At the HSE06-D3(BJ)//r2SCAN+rVV10 level, the reaction N-H* + SiH3(NSi2H6) → N-SiH3* + disilazane (first ligand exchange) on NH₂/NH-terminated β-Si₃N₄(0001) (6.0 NH₂ nm⁻², 6.0 NH nm⁻²) (1.50 nm² supercell) (remark: r2SCAN+rVV10 missed its lab check on barriers; a higher saddle may lie on the way; a lower path may exist) shows an Ea (relative to the adsorbed state) of 0.90 eV, a TS energy vs. separated reactants of 0.29 eV, a reverse activation energy from the adsorbed products of 1.02 eV and an effective energy barrier including the desorption step (largest climb from any state to any later state) of 0.90 eV.
According to ωB97M-V//r2SCAN+rVV10, the reaction SiH4(g) + Cl* → H* + SiH3Cl(g) (exchange with a surface group; the two bonds swap partners) at a surface Si atom on Si(001)-(2×1):Cl with a single C atom directly beneath the reaction site (2.36 nm² supercell) (remark: not checked against measurements) has an Ea (relative to the adsorbed state) of 1.55 eV, a TS energy vs. separated reactants of 1.39 eV, a reverse activation energy from the adsorbed products of 1.68 eV and an effective energy barrier including the desorption step (largest climb from any state to any later state) of 1.55 eV.
According to optB88-vdW//r2SCAN+rVV10, the reaction AsH3 → AsH2* + H* on bare Ge(100), with buckled dimers (p(2×2)) (1.28 nm² cell) (remark: r2SCAN+rVV10 missed its lab check on barriers; a lower path may exist) has an activation energy Ea referenced to the adsorbed state of 0.47 eV and an apparent activation energy relative to the separated reactants of -0.18 eV.
At the RPBE//r2SCAN+rVV10 level, the etch step *AgBr + *Br → AgBr2(g) (the Ag is an adatom, and takes Br from the terrace) on Ag(111) with 3.5×10¹⁴ Br/cm² on its terrace (1.15 nm² supercell) (remark: not checked against measurements; another form of the site takes a further ligand with no barrier) shows an activation energy barrier of 0.03 eV and a reverse activation energy from the adsorbed products of 0.06 eV.